With RPBE ΔSCF on r2SCAN+rVV10 geometries, we obtain for a C atom (in C4O4W; bonded to O and W; one of 3 alike) of the adsorbed product of the step W(CO)5* → W(CO)4* + CO* (earlier: W(CO)6 dissociates at its bond to CO) on bare Co(0001) surface (coverage 1.19 per nm²) (remark: its lab check passed, but had no case like this; the product may have lower forms) a core-level C 1s binding energy (from the Fermi level, calibrated to one measured line) of 285.36 eV.